Y5Rh4Pt (No. 123) | r2SCAN | bare intraband plasma frequency ħω_p 4.60 eV | minimum unscreened ħω_p over polarizations 4.16 eV | lowest plasmon frequency 11.41 eV | −Re(ε)/Im(ε) at a wavelength of 633 nm 0.52 | opaque-surface solar absorptance α_sol 39 % | T_vis of a 10 nm film 46 %
ScMn2Ni9 (No. 123) | r2SCAN | bare intraband plasma frequency ħω_p 4.05 eV | minimum unscreened ħω_p over polarizations 3.57 eV | lowest plasmon frequency 11.68 eV | opaque-surface solar absorptance α_sol 39 % | T_vis of a 10 nm film 14 % | width of the hyperbolic frequency range 0.00 eV